Computed values

KGa₂Ge (P4/nmm) by r²SCAN+rVV10 → total magnetic moment per atom 0.00 Bohr magnetons per atom
Ca3C16IBr (R3m) by r²SCAN+rVV10 → surface area fraction of the dominant form on the equilibrium crystal shape 82 %, elongation of the crystal's equilibrium form 1
CsHf₂Zr₂N₅ (P-3m1) by r²SCAN+rVV10 → bulk modulus B0 165 GPa
Sr₂GaCrO₆ (Fm-3m) by r²SCAN+U → G 80 GPa, Young's modulus 208 GPa
Li₁₁AgZr₄Nb₄Te₈O₄₈ (P1) by r²SCANh → volume 11.1 A^3/atom
BeSiAs₂ (P-4m2), (100) surface by DFT (r2SCAN) (remark: may be polar) → surface formation energy 1.14 J m⁻²
Tl₄Sr₈InNb₁₀ReO₄₀ (P4/m) by DFT (r2SCAN) → total magnetic moment per atom 0.00 Bohr magnetons per atom
Sr2Al9 (R-3c) by DFT (r2SCAN) → volume 21.9 A^3/atom
GdSc₁₄TiO₂₄ (P1) by DFT (r2SCAN) → formation energy -3.79 eV/atom
Rh₂InAl (P4/mmm), (110) surface by DFT (r2SCAN) → Ead (intact H₂, r2SCAN) -0.63 eV
ScAg₃ (I4/mmm) by DFT (r2SCAN) → bulk modulus B0 99 GPa
BiW₂S₄Cl₂F (P1) by DFT (r2SCAN) → calculated energy band gap 1.58 eV